NiAs-type TiAs (P63/mmc): calculated and measured properties

Lattice constant c: calculated: r2SCAN 6.041 Å; PBEsol 6.08 Å; PBE 6.123 Å | expt.: 6.109 Å (B8_1, high temperature phase)
Lattice constant a: calculated: PBEsol 3.606 Å; r2SCAN 3.67 Å; PBE 3.663 Å | expt.: 3.645 Å (β, anti-NiAs type, 298 K)